Calculated properties

A surface Zn atom (bonded to 4 O; 2.5 Å below the adsorbate-free surface's top heavy atom) beside the adsorbed product of the step O-AlMe2* + H2O → O-AlMe(OH)* + CH4 (earlier: AlMe3 monomer binds at O-H and loses Me as CH4) on amorphous InGaZnO4 with 6.9 OH per nm² (coverage 0.86 per nm²) was studied in HSE06 ΔSCF on r²SCAN+rVV10 geometries (remark: its lab check passed, but had no case like this; one small patch, and a learned potential made the glass; the surface is metastable, as it has a lower form; its calibration, in a metal, may not carry over; the product may have lower forms), where its binding energy E$_b$ of the zinc 2p3/2 level with respect to the vacuum level of the surface without adsorbates (calibrated to one measured line) equals 1026.11 eV.
A silver substitutional in diamond cubic Si in No. 227 (total magnetization (μB): 2 for q = +1, 1 for q = 0) was studied in DFT (r2SCAN) (remark: the spin is unsure; such energies were too low in their lab check), where its vertical emission energy for recombination of a conduction band electron with the defect in charge state +1 equals 0.59 eV, its vertical optical transition energy for electron ionization at q = 0 equals 0.66 eV, its vertical optical emission energy, defect to valence band, charge 0 before capture equals 0.11 eV and its vertical photoionization energy for hole emission from charge state +1 equals 0.18 eV.
HF/bixbyite-In$_2$O$_3$(111) (clean surface) (not dissociated, surface concentration 0.56E14 cm-2) was studied in r²SCAN+rVV10 (remark: at best metastable, as a reacted form is lower in r2SCAN+rVV10), where its total Bader charge summed over the adsorbate atoms, net of nuclear charge equals -0.01 e and its adsorption-induced vacuum level shift equals -0.39 eV.
gaseous Ru(Me-amd)(CO)2⁺ (singlet, cation of: dicarbonyl(N,N'-dimethylacetamidinato)ruthenium) was studied in PBE0-D3(BJ)//ωB97X-D3(BJ) (remark: a ground state's spin is unsure), where its E(triplet) − E(singlet) equals -0.02 eV.
the gas-phase oxidative addition Ru(chd)(CO)2 + SiH2Cl2 → Ru(SiH2Cl)(chd)Cl(CO)2 (chd: 1,3-cyclohexadiene) was studied in ωB97M-V//ωB97X-D3(BJ) (remark: this method missed its lab check on transition metals' reaction enthalpies), where its enthalpy of reaction at 298 K equals -62.3 kJ/mol, its Δ$_r$G(100 °C, 1 bar) equals 3.5 kJ/mol, its Δ$_r$G(200 °C, 1 bar) equals 21.5 kJ/mol, its Δ$_r$G(300 °C, 1 bar) equals 39.3 kJ/mol and its Δ$_r$G(400 °C, 1 bar) equals 57.0 kJ/mol.
Within ωB97X-D3(BJ), gaseous TiCl3(O2CH)⁻ (doublet, anion of: trichloro(formato)titanium) is found to have a minimum Ti–Cl distance between central atom and ligand of 2.292 angstrom, a longest centre–ligand distance r$_{max}$(Ti–Cl) of 2.302 angstrom, a minimum Ti–O distance between central atom and ligand of 2.076 angstrom, a longest centre–ligand distance r$_{max}$(Ti–O) of 2.267 angstrom, a min ∠Cl-Ti-Cl of 105 ° and a largest angle subtended at Ti by two Cl atoms of 111 °.
The reaction OH* + Hhfac → hfac* + H2O (Hhfac = hexafluoroacetylacetone (enol)) on amorphous HfO2 with 6.7 OH per nm² (1.19 nm² cell) was studied in rev-vdW-DF2//r²SCAN+rVV10 (remark: not checked against measurements; one patch of a glass that a learned potential made; other bonds change too), where its reaction energy to the adsorbed products, relative to the separated reactants equals -1.81 eV, its E(separated products) − E(separated reactants) equals -0.05 eV and its gaseous product desorption energy equals 1.76 eV.
an AB-type thermal ALD process for CoSi$_2$ on Si-terminated CoSi$_2$(111) (A = Co(iPr-amd)2, B = SiH$_2$Cl$_2$) (doses: 10 Pa for 2 s then 100 Pa for 10 s, with 5 s purges, iPr-amd: N,N'-diisopropylacetamidinate) was studied in a mean-field microkinetic model on optB88-vdW//rev-vdW-DF2 (worse than guessing on published processes) (remark: this model missed its lab check; growth from the precursor alone may be false; the precursor already loosens a ligand as it lands; the model has no sink for the precursor's carbon, so any that stays limits growth; some by-products' volatility is assumed; saturation is unsure, as dense layers rebuild the surface; unlimited, CVD-like growth from an endless supply of gas, with solid C favoured; not yet steady), where its net areal density of Co atoms added per cycle at 300 °C equals 1.3 atoms/nm² and its net areal density of Si atoms added per cycle at 300 °C equals 2.4 atoms/nm².
the reaction Ru(MeCp)2(g) + 5/2 (CH3)3CNH2(g) → Ru(s) + 39/4 C2H4(g) + 5/2 HCN(g) was studied in optB88-vdW//rev-vdW-DF2 (remark: this method missed its lab check, putting depositions too far uphill), where its E$_{elec}$(products) − E$_{elec}$(reactants) equals 10.94 eV, its ΔG at 200 °C with each gas at 1 bar equals 3.04 eV, its ΔG at 300 °C with each gas at 1 bar equals 1.58 eV and its ΔG at 400 °C with each gas at 1 bar equals 0.15 eV.
Within DFT (r2SCAN), an In atom (bonded to 5 O and 1 H; to 5 O without the defect; 2.12 Å from the defect) at an O vacancy holding one H (charge +1; as H on metal; the missing O was bonded to 2 In and 2 Zn; nearest metals Zn at 2.0 Å, Zn at 2.1 Å, In at 2.1 Å, In at 2.4 Å and Zn at 3.4 Å) in In-Zn-O in the amorphous phase (In:Zn at. ratio 1:2) (remark: not checked against measurements; a learned potential made the glass; without the cell's charged background, about 0.2 eV higher per unit of positive charge; with the core hole its sign may differ) is found to have an initial-state In 1s binding energy relative to the average for indium in the defect-free film of 0.22 eV and an initial-state In 1s core-level binding energy shift relative to the same atom in the defect-free structure of 0.42 eV.
Within binary-encounter-Bethe (BEB) theory on Hartree-Fock orbitals with an ωB97M-V threshold, gaseous HfCl (name: hafnium monochloride) (remark: not checked against measurements; its ionization threshold is unsure; Hartree-Fock's electronic state may differ from DFT's) is found to have a ⟨σ$_{ion}$ v⟩ for Maxwellian electrons at kT_e = 2 eV of 1.3e-15 m³/s, a ⟨σ$_{ion}$ v⟩ for Maxwellian electrons at kT_e = 3 eV of 6.1e-15 m³/s, a ⟨σ$_{ion}$ v⟩ for Maxwellian electrons at kT_e = 5 eV of 2.5e-14 m³/s and a ⟨σ$_{ion}$ v⟩ for Maxwellian electrons at kT_e = 10 eV of 9.1e-14 m³/s.
a shorted metal-ferroelectric-metal structure of Pca2_1 Hf$_{0.5}$Zr$_{0.5}$O$_2$(001) with Zr(0001) as top and bottom electrodes (8 cation planes thick, ordered alloy, hcp Zr strained to fit the film, abrupt single-domain model, polarization counted from cubic fluorite, planes counted from the interface that the polarization points away from) was studied in r²SCAN+rVV10 (remark: not checked against measurements; the electrode is strained by up to 6.6%; an electrode reconstructed), where its plane-resolved DOS at E = E$_F$ in cation plane no. 1 equals 0.19 per eV per cation, its plane-resolved DOS at E = E$_F$ in cation plane no. 2 equals 0.0086 per eV per cation, its plane-resolved DOS at E = E$_F$ in cation plane no. 3 equals 0.00066 per eV per cation, its plane-resolved DOS at E = E$_F$ in cation plane no. 4 equals 9.8e-05 per eV per cation, its plane-resolved DOS at E = E$_F$ in cation plane no. 5 equals 0.00014 per eV per cation and its plane-resolved DOS at E = E$_F$ in cation plane no. 6 equals 0.0017 per eV per cation.